At the optB88-vdW level, Mg$_{3}$Zn$_{3}$S$_{2}$Se$_{2}$Te$_{2}$ in C2, #5 (remark: doubtful: it includes the strain energy of another functional's geometry) shows an E$_{form}$ of -1.00 eV per atom. At the PET-OMat-S (machine-learned potential) level, Mg$_{3}$ZrAu$_{4}$ in Im$\bar{3}$m, #229 shows an E$_{form}$ of -0.53 eV per atom. According to GGA-PBEsol, Hf$_{6}$CuAg$_{5}$ in Cmm2, #35 has an E$_{form}$ of -0.14 eV per atom. According to rVV10, Ba$_{2}$Cu$_{2}$CoO$_{2}$Se$_{2}$ in I4/mmm, #139 (remark: doubtful: it includes the strain energy of another functional's geometry) has an E$_{form}$ of -1.33 eV per atom. At the r²SCAN level, Tl$_{2}$ZnSiTe$_{4}$ in I$\bar{4}$2m, #121 shows an E$_{form}$ of -0.36 eV per atom. At the MS-PBEl level, SrPdNi$_{4}$ in P$\bar{6}$m2, #187 (remark: doubtful: it includes the strain energy of another functional's geometry) shows an E$_{form}$ of -0.02 eV per atom. According to r²SCAN, KCdF$_{2}$Br in P4/mmm, #123 has an E$_{form}$ of -2.22 eV per atom. At the MACE-MPA-0 (machine-learned potential) level, Pt$_{4}$Pd$_{6}$LiNi in I4/mmm, #139 shows an E$_{form}$ of -0.09 eV per atom. At the DFT-LDA level, AuIrS2 in R-3m shows an E$_{form}$ of -0.38 eV per atom. At the HSE level, Hf$_{2}$NbC$_{2}$N in I4mm, #107 (remark: doubtful: it includes the strain energy of another functional's geometry) shows an E$_{form}$ of -1.20 eV per atom. At the r²SCAN level, BaGeS2 in Pm shows an E$_{form}$ of -1.40 eV per atom. At the HSE level, Cd$_{2}$Ge$_{2}$AsP$_{3}$ in C2, #5 shows an E$_{form}$ of -0.16 eV per atom.